Calculated properties

a learned potential, harmonic, on a structure that the potential relaxed and DFT didn't run on orthorhombic AgTe5 [Cmcm] finished: wavenumber of the lowest-lying q = 0 optical phonon computed with an ML potential (negative for an unstable mode) = 21 cm⁻¹, maximum phonon frequency at Γ from a machine-learned interatomic potential (no NAC) = 123 cm⁻¹, lowest phonon frequency at cell-doubling wavevectors from a machine-learning potential (negative if imaginary) = 13 cm⁻¹, largest imaginary phonon frequency from a machine-learning potential (given as negative, 0 if none) = 0 cm⁻¹, maximum phonon frequency (machine-learning potential) = 135 cm⁻¹, first moment of the normalised phonon DOS from a machine-learned potential = 81 cm⁻¹
r²SCAN run on BiCu3S4 [Pmn21], (210) surface finished: surface formation energy = 0.27 J/m²
GW (G0W0 from HSE06) run on BaLaF5 [C2/c] finished: theoretical E_gap = 11.50 eV
HSE run on orthorhombic CuPS [Pbcn] finished: theoretical minimum direct energy gap = 1.81 eV
r²SCAN run on monoclinic Cu2MgSiTeSe3 [Cm] finished: E_form = -0.55 eV per atom
r²SCAN (on a learned potential's structures, which DFT didn't relax again where its forces were small, with any size correction from that potential's own relaxations) run on monoclinic Na2ZnO2 [P2_1/c], ion: Na, by: vacancy, directions: 1 finished: diffusion barrier of sodium vacancies along the easiest route = 0.24 eV
r²SCAN run on tetragonal Mn2SiB2 [P4/mbm] finished: E_form = -0.28 eV per atom
r²SCAN+rVV10 run on hexagonal RbMgBr3(11-20) slab [P6_3/mmc] finished: surface formation energy = 0.23 J/m²
r²SCAN run on cubic SrFe4Sb12 [Im-3] finished: density = 7.49 g cm⁻³, decomposition energy ΔEd (compound minus competing phases) = 45 meV/atom, cohesive energy = 3.09 eV per atom, electronic density of states at the Fermi level N(EF) = 0.27 per eV per atom
r²SCAN run on orthorhombic IrSbS [Pca2_1] finished: r2SCAN high-frequency relative permittivity = 14.24
HSE run on orthorhombic Ca3Hf2O7 [Ccce] finished: theoretical minimum direct energy gap = 5.61 eV
r²SCAN run on orthorhombic TaMnP [Pnma] finished: compression modulus = 201 GPa
r²SCAN run on orthorhombic AgCuIn2Sn2S8 [Imm2] finished: E_form = -0.57 eV per atom
r²SCAN run on monoclinic FeCo4Ga [C2/m] finished: compression modulus = 181 GPa
r²SCAN run on monoclinic Co2Al9(102) slab [P2_1/c], no spin finished: surface formation energy = 1.54 J/m²
r²SCAN run on orthorhombic manganese monoboride (MnB) [Cmcm], (111) slab finished: surface formation energy = 2.39 J/m²
r²SCAN run on stannite Cu2BeSnS4 finished: mean atomic volume = 18.3 Å3/atom
r²SCAN run on AlCr2S4 [Fd-3m] finished: shear elastic modulus = 37 GPa, modulus of elasticity = 97 GPa
r²SCAN run on HfWN2 [P4/mmm] (remark: the magnetic order is undecided) finished: magnetic moment per atom = 0.00 μB/atom
r²SCAN run on tetragonal CuCd2GaTe4(101) slab [I-4] finished: surface formation energy = 0.43 J/m²
HSE06 fit to orders run on triclinic Sc7V9O24 [P1], transition: Curie finished: HSE06 Weiss constant from a fit to ordered spin states = 6 K
r²SCAN+rVV10 run on rhombohedral Sr3Sc4O9 [R32] finished: mean atomic volume = 13.6 Å3/atom
r²SCAN run on tetragonal Zr3Si2 [P4/mbm] finished: E_form = -0.93 eV per atom [experimental value: formation enthalpy = -92 kcal/mol (tetragonal)]
HSE run on trigonal CsTa(PO4)2 [P-3m1] finished: theoretical E_gap = 4.89 eV